DFT results

I1 Te1 V1 (space group F-43m)
functional: r2SCAN
E_form: -0.61 eV per atom

Cl1 Te2 (space group C2/m)
functional: HSEsol
net magnetic moment μ: 0.00 Bohr magnetons per atom

K2CaCuF6 (space group P4/mmm)
functional: r2SCAN
E_form: -3.02 eV per atom

La1 Mn1 O4 Tl1 (space group P4/nmm), double counting: following, kelvin: 600
functional: PBEsol+DMFT at 600 K
magnetic-ion character at the poorer band edge in DMFT, set to 0 if gapless or if a wide band determines the gap: 43 %